Calculated properties

- an O vacancy near the interface of amorphous Al2O3 on amorphous SiO2, 0.5 Å into the amorphous SiO2 from interface 1: HISS (remark: one site in one model; includes a wider rearrangement of the stack; the same calculation in HSE06 missed its lab check) ε(+2/0) − E_VBM, a-Al₂O₃ 3.17 eV